V2Mn3Si in R-3m, no. 166; r2SCAN meta-GGA (remark: doubtful); net moment 0.60 μB/atom
ordered LaRu2Si0.5Ge1.5N in Amm2, no. 38; BEEF-vdW; volume 17.5 Å³/atom